TiSiC2 (Pm) by r2SCAN (remark: doubtful) → average electron effective mass 0.65 m_e
ordered Ge1.5Si1.5N4 (C2), -0.5% [100] uniaxial strain by GLLB-SC (remark: doubtful) → hole effective mass (harmonic mean over directions) 1.375 m_e
ordered PbSe0.5Te0.5 (R-3m), under biaxial strain of -0.5% in the (0001) plane by PBE → wavenumber of the lowest-lying optical phonon at the Brillouin zone centre (negative if imaginary) 22.15 cm⁻¹
Al15AuMn4La5 (I4mm) by PBE → max. atomic spin moment ms 3.280 μ_B